Calculated properties

[SevenNet-l3i5 (machine-learned potential)] HfNb₃Pt₈ (space group Immm, orthorhombic): lowest optical phonon at the zone centre (negative if imaginary) = 11.24 cm⁻¹
[r2SCAN] Co₂Fe₂Ni₃ (space group Cm, monoclinic), keeping the Co₂Pd₂Ni₃ lattice: net moment = 1.7 μB per atom